First-principles data

According to DFT (r2SCAN), grain-boundary diffusion of Sn along the Σ11 (113)[11̄0] symmetric tilt boundary of fcc Rh (remark: this method missed its lab check) has an Em of the Sn–vacancy complex on Rh sites, ∥ [11̄0] of 1.31 eV and an Em of the Sn–vacancy complex on Rh sites, ∥ [332̄] of 2.09 eV.